- GeSiC2 [Ama2]: r2SCAN+SOC DOS near EF (about ±0.2 eV) 0.258 states/eV per atom
- In3Ga2PSb4 [#44]: LDA DOS near EF (about ±0.2 eV) 0.042 states/eV per atom
- LaNi4In6 [#121], (001) surface plane, 4.7 Å thick film: HISS DOS near EF (about ±0.2 eV) 0.344 states/eV per atom
- NiCu3, (001) thin film, ~13 Å slab cut parallel to the {10-10} planes of the hexagonal parent structure: PBEsol DOS near EF (about ±0.2 eV) 0.440 states/eV per atom
- CaZnGa3 [I4mm]: HSE06 DOS near EF (about ±0.2 eV) 0.169 states/eV per atom
- HfMoSi4 [#123], (110) surface plane, 9.1 Å thick film: PBEsol DOS near EF (about ±0.2 eV) 0.554 states/eV per atom
- MnAu3, (100) thin film, ca. 8 Å thick: HSE06 (remark: doubtful) DOS near EF (about ±0.2 eV) 0.348 states/eV per atom
- V2ZnN [#194], (10-10) surface plane, 12.4 Å thick film: AM05 DOS near EF (about ±0.2 eV) 0.633 states/eV per atom
- MoIr [#123]: HISS+SOC DOS near EF (about ±0.2 eV) 0.354 states/eV per atom, ⟨vF⟩ 9.550 10⁵ m/s
- Gd2BiO2 [#139]: HSE06 DOS near EF (about ±0.2 eV) 0.111 states/eV per atom, near-EF spin polarization -1.11 %, maximum atom-resolved spin moment 6.926 μ_B
- InBi [P4/nmm]: PBEsol DOS near EF (about ±0.2 eV) 0.269 states/eV per atom, ⟨vF⟩ 6.648 10⁵ m/s
- RhAuIn4 [#123], (101) surface plane, 3.7 Å thick film: r2SCAN+SOC DOS near EF (about ±0.2 eV) 0.579 states/eV per atom
- Ta4W [I4/m], (100) surface, 7.3 Å film: r²SCAN DOS near EF (about ±0.2 eV) 0.886 states/eV per atom
- TiAl [#51], (010) surface plane, 5.8 Å thick film: r2SCAN+D3(BJ)-ATM DOS near EF (about ±0.2 eV) 1.330 states/eV per atom
- Ag2GeTe3 [#44]: r2SCAN+SOC DOS near EF (about ±0.2 eV) 0.163 states/eV per atom
- Ag4SbSe4 [C2/m], (110) surface, 11.0 Å film: HSE06 DOS near EF (about ±0.2 eV) 0.221 states/eV per atom